Computed values

Calculations on a pair made of Ga substituting for In and Mo substituting for In in bixbyite In2O3 (charge +2, spin 1/2, on the In site with 6 O at a mean 2.19 Å and the In site with 6 O at a mean 2.19 Å, about C1 symmetry, nucleus: In with 6 O at 2.12 to 2.29 Å, 3.38 Å from the atom with the most spin) with HSE06 hybrid DFT yield a ¹¹⁵In nuclear quadrupole coupling constant of 122 MHz, an EFG asymmetry parameter η of 0.77, a Voronoi spin population of the atom of 0.009 electrons, a s-orbital spin population in the atom's PAW sphere of 0.007 electrons, a spin-up minus spin-down p occupation in the atom's PAW sphere of 0.004 electrons and a d-projected spin magnetization within the atom's PAW sphere of 0.001 electrons.